Computed values

Crystal	Space group	System	Theory	Remark	Result
purple plague (AuAl2)	Fm-3m	iridium atom occupying an aluminum lattice site, 1 in 16	vdW-DF-C09	-	density of electronic states g(E) within roughly 0.4 eV on either side of the Fermi level 0.350 states/eV per atom
Nb6WAl intermetallic	Pm-3	neutral niobium antisite on the tungsten site, 32-atom cell, from the pure elements	MACE-MPA-0 (machine-learned potential)	-	defect formation enthalpy ΔH_f 0.5 eV
indium gallium aluminum antimonide (InGaAl2Sb4)	P-42m	neutral antimony self-interstitial, 32-atom cell	r2SCAN meta-GGA	-	density of electronic states g(E) within roughly 0.4 eV on either side of the Fermi level 0.383 states/eV per atom
NaGaGeO4	I-4	cadmium atom occupying a gallium lattice site, 1 in 5	DFT (PBEsol)	-	computed maximum gap around the Fermi energy 2.790 eV; computed energy separation between the highest filled and lowest empty states 0.000 eV
Zr2Sn3S5Se5	P3m1	iodine atom occupying a selenium lattice site (site 5 of 5), 1 in 15	HSE06+D3(BJ)	doubtful: the moment doesn't fit the electron count, so bands are partly filled on this k-mesh	computed maximum gap around the Fermi energy 1.057 eV; computed energy separation between the highest filled and lowest empty states 0.000 eV; total magnetic moment per cell 0.502 μ_B; maximum local spin moment 0.105 μ_B
Rb5CuSb2	R-3m	-	HSE06 hybrid DFT	-	crystal density 3.747 g/cc; ⟨d_NN⟩ 3.277 Å; cell length a 6.227 Å; c 29.08 Å; avg. distance from Rb to its 8 NNs 3.866 Å
KNaCuAs	P21/m	Zn substituting for Cu, 1 in 8	r2SCAN+SOC	doubtful: it includes the strain energy of another functional's geometry	substitution energy E_sub 0.5 eV
Zr12O3N	P312	-	vdW-DF3-opt1	-	density of electronic states g(E) within roughly 0.4 eV on either side of the Fermi level 0.639 states/eV per atom; alloy formation enthalpy from the P-31c parent compounds Zr3O and Zr3N -1.594 meV/atom